DFT results

a pair of neutral Cr and W atoms in vacuum (lowest-energy electronic solution found, interaction potential in units of the bare nucleus–nucleus Coulomb energy) was studied in scalar-relativistic r2SCAN (remark: not checked against measurements; lacks spin-orbit coupling, which matters here), where its V(r)/[Z₁Z₂e²/(4πε₀r)] at a separation of 1 Å equals 0.00472, its V(r)/[Z₁Z₂e²/(4πε₀r)] at a separation of 1.1 Å equals 0.00298, its V(r)/[Z₁Z₂e²/(4πε₀r)] at a separation of 1.2 Å equals 0.00182, its V(r)/[Z₁Z₂e²/(4πε₀r)] at a separation of 1.3 Å equals 0.00104, its V(r)/[Z₁Z₂e²/(4πε₀r)] at a separation of 1.4 Å equals 0.000540 and its V(r)/[Z₁Z₂e²/(4πε₀r)] at a separation of 1.5 Å equals 0.000231.

a pair of neutral Sr and Nb atoms in vacuum (lowest-energy electronic solution found, interaction potential in units of the bare nucleus–nucleus Coulomb energy) was studied in scalar-relativistic r2SCAN (remark: not checked against measurements), where its V(r)/[Z₁Z₂e²/(4πε₀r)] at a separation of 2.2 Å equals 4.52e-05, its V(r)/[Z₁Z₂e²/(4πε₀r)] at a separation of 2.4 Å equals -5.56e-05 and its V(r)/[Z₁Z₂e²/(4πε₀r)] at a separation of 2.6 Å equals -0.000116.